- NiLa₄S₃ (P2/c): DFT (r2SCAN) E_f -1.84 eV atom⁻¹
- Fe2O3 (Imm2), (100) surface: DFT (r2SCAN) surface energy γ 0.82 J/m^2 [experiment: Fe2O3 (R-3c): mean surface energy = 1.357 J/m²]
- Mg20BeSe20S (P1): HSEsol E_f -1.38 eV atom⁻¹
- Ta₃TiO₆ (R-3): DFT (r2SCAN) mass density 8.77 g/cm3, signed distance to the hull of all other phases (positive above) -26 meV atom⁻¹, cohesive energy Ec 7.35 eV atom⁻¹
- CuMo₇Ti₂Ge₅C₆ (P31m): DFT (r2SCAN) shear modulus μ 85 GPa, tensile modulus 222 GPa
- Sn₄Co (Ccce): DFT (r2SCAN) volume per atom 22.4 Å³/atom
- Lu15Ga5Sn4 (Cmcm): DFT (r2SCAN) E_f -0.65 eV atom⁻¹
- andalusite (Al₂SiO₅), (110) slab: DFT (r2SCAN) valence band maximum below the vacuum level 7.75 eV